First-principles data

At the transition-state theory on r2SCAN+rVV10 level, the reaction O-H* + Hf(NMe2)4 → O-Hf(NMe2)3* + HNMe2 (Hf(NMe2)4 = tetrakis(dimethylamido)hafnium) at a full inhibitor layer of 1,2-ethanedithiol (bound by ethanedithiol + OH* → C2H5S2* + H2O; 3.3 per nm²) on a-HfO2 (6.7 OH/nm²) (surface cell area 1.19 nm², p = 10 Pa) (remark: not checked against measurements; a surface atom is drawn up, over an unknown barrier; from a constrained structure, not a true saddle; one patch of a glass that a learned potential made; with estimated vibrations) shows a common logarithm of the net per-site reaction rate in s⁻¹ at 150 °C, competition from other reactions ignored of -14.9, a common logarithm of the net per-site reaction rate in s⁻¹ at 250 °C, competition from other reactions ignored of -13.1 and a common logarithm of the net per-site reaction rate in s⁻¹ at 350 °C, competition from other reactions ignored of -11.9. At the transition-state theory on optB88-vdW//r2SCAN+rVV10 level, the reaction O-H* + Y(MeCp)3 → O-Y(MeCp)2* + MeCpH (Y(MeCp)3 = tris(methylcyclopentadienyl)yttrium) at a full inhibitor layer of (dimethylamino)trimethylsilane (bound by SiMe3(NMe2) + H* → SiC3H9* + C2H7N; 2.8 per nm²) on amorphous SiO2 with 4.1 OH per nm² (1.45 nm² cell, gas at 10 Pa) (remark: not checked against measurements; a product has no bond to the surface, and might desorb; a spectator ligand has slipped on or left its metal; one patch of a glass that a learned potential made; other bonds change too; the slab has a lower form; with estimated vibrations) shows a common logarithm of the net per-site reaction rate in s⁻¹ at 150 °C, competition from other reactions ignored of -28.4, a common logarithm of the net per-site reaction rate in s⁻¹ at 250 °C, competition from other reactions ignored of -23.5 and a common logarithm of the net per-site reaction rate in s⁻¹ at 350 °C, competition from other reactions ignored of -20.1. According to transition-state theory on optB88-vdW//r2SCAN+rVV10, the reaction Mo(NMe2)4 → Mo(NMe2)3* + NMe2* (Mo(NMe2)4 = tetrakis(dimethylamido)molybdenum) at a full inhibitor layer of aniline (bound by aniline → C6H6N* + ½ H2; 2.7 per nm²) on bare W(110) (1.48 nm² cell, gas at 10 Pa) (remark: not checked against measurements; from a constrained structure, not a true saddle; its electronic state is in doubt; the final products' energy is unknown; with estimated vibrations) has a common logarithm of the net per-site reaction rate in s⁻¹ at 150 °C, competition from other reactions ignored of -44.7, a common logarithm of the net per-site reaction rate in s⁻¹ at 250 °C, competition from other reactions ignored of -37.4 and a common logarithm of the net per-site reaction rate in s⁻¹ at 350 °C, competition from other reactions ignored of -32.3.